{"formula": "VPt₄Zn₃", "sg": "P4/mmm, #123", "xc": "r2SCAN", "modulus of rigidity [GPa]": 82.5, "modulus of elasticity [GPa]": 218, "Poisson's coefficient ν": 0.32, "density ρ [g cm⁻³]": 15, "bulk modulus of elasticity [GPa]": 200, "universal elastic anisotropy index": 0.55}
{"formula": "La₄PSe₃", "sg": "I4/mmm, #139", "xc": "r2SCAN+rVV10", "modulus of rigidity [GPa]": 41.0, "modulus of elasticity [GPa]": 104, "Poisson's coefficient ν": 0.27, "density ρ [g cm⁻³]": 6.12, "bulk modulus of elasticity [GPa]": 76.8, "universal elastic anisotropy index": 2.0}